With OFR2, we obtain for Cu3Au-type PuPd$_{3}$ (remark: not the ground state; doubtful: the cell isn't fully relaxed) a net magnetic moment μ of 0.00 Bohr magnetons per atom. Calculations on PtCoGeSi (P4mm, tetragonal) (cell parameters taken from PtTiGeSi) with MVS yield a net magnetic moment μ of 0.18 Bohr magnetons per atom. With DFT-LDA, we obtain for intermetallic Al$_{5}$MoRh$_{4}$ (P4/mmm, tetragonal) a net magnetic moment μ of 0.00 Bohr magnetons per atom. With HSE06 hybrid DFT, we obtain for URh2Sn2 (I4/mmm) (remark: not the ground state) a net magnetic moment μ of 0.00 Bohr magnetons per atom. With r2SCAN meta-GGA, we obtain for intermetallic Hf$_{4}$Mn (Ibam, orthorhombic) (under biaxial strain of +1% in the (001) plane, other dimensions fixed) a net magnetic moment μ of 0.25 Bohr magnetons per atom. Calculations on Mn$_{4}$AuC$_{2}$As (P$\bar{6}$m2, hexagonal) with r2SCAN meta-GGA yield a net magnetic moment μ of 1.26 Bohr magnetons per atom. With r2SCAN meta-GGA, we obtain for FeF3 (Pm-3m) (spins up-down-up-down) a net magnetic moment μ of 0.00 Bohr magnetons per atom. Calculations on C$_{14}$H$_{8}$Fe$_{2}$N$_{6}$O$_{4}$S$_{4}$ (P$\bar{1}$, triclinic) (at p = 8 GPa) with TM yield a net magnetic moment μ of 0.05 Bohr magnetons per atom.